{"compound": "Ba2HFBr2", "space_group": "P-4m2", "method": "PBEsol", "lowest optical phonon at the zone centre (negative if imaginary) [cm⁻¹]": 73.23, "mean electronic relative permittivity": 3.782, "long-wavelength refractive index (mean over directions)": 1.945, "birefringence (extraordinary less ordinary index)": -0.004}
{"compound": "NbMoRhAl", "space_group": "P4mm", "method": "OFR2", "formation energy [eV per atom]": -0.4}
{"compound": "Mg3BeSeTe3", "space_group": "Pmm2", "method": "r²SCAN", "lowest optical phonon at the zone centre (negative if imaginary) [cm⁻¹]": 54.49}
{"compound": "Y4Cu3Ir", "space_group": "Im-3m", "method": "optB88-vdW", "density of states within about 0.4 eV of the Fermi level [states/eV per atom]": 0.675}